Computed values

Q: What does PBE give for the (0 1 0) face of ordered GeS0.5Te0.5 in Cm (4.0 Å thick film)?
A: The surface energy per unit area is 0.16 J m⁻².